Calculated properties

| Crystal | Space group | Case | Method | Remark | Mean electron mass [electron masses] | experiment |
|---|---|---|---|---|---|---|
| A-type lanthanum oxide | - | - | PBEsol+D3(BJ) | - | 1.25 | - |
| potassium silver carbide KAgC2 | P4_2/mmc | - | r²SCAN | - | 0.37 | - |
| ilmenite lithium niobate | - | +2.25% axial strain in the [1-100] direction | r²SCAN | doubtful | 2.74 | - |
| KNaLiCu3P2 | R3m | - | PBEsol | - | 0.12 | - |
| Pb3MgSe4 | I4/mmm | - | LAK | - | 0.24 | - |
| CH3Cl | Cmc2_1 | - | r²SCAN+D3(BJ) | - | 0.90 | - |
| C16H4F6P2Se2 | P-1 | at 3 GPa | LDA | - | 3.50 | - |
| Ca3WO6 | P21/c | +1.2% uniaxial strain along [100] | PBEsol | - | 1.08 | - |
| AuGdOSe | P4/nmm | - | PBEsol+U | doubtful: the gap is so narrow that the bands may be inverted | 0.11 | - |
| SiC (silicon carbide) | I-4 | - | MS2 | - | 0.29 | SiC (phase not stated): electron mass = 0.6 m_e (mean value) |
| Tl4O5Te | I4/m | - | MS1 | - | 0.35 | - |
| As2OS2 | C2/m | - | OFR2 | - | 0.48 | - |